Calculated properties

hexagonal tungsten trioxide [P63/mcm], N incorporated on the O sublattice (N_{O}) (next to 1 W), substituted fraction x = 1/18 | GGA-PBEsol | total spin magnetic moment of the cell 1 Bohr magnetons | maximum atom-resolved spin moment 0.503 Bohr magnetons